Calculated properties

bixbyite In2O3 (space group Ia-3), C on O's site next to Ti on In's site, charge +2, C1 symmetry, local vibrational mode: the 2nd highest of 2, mainly a stretch of Ti-C by RPBE at r²SCAN's lattice (remark: its lab check passed, but had no case like this) → harmonic wavenumber ν̃ 690 cm^-1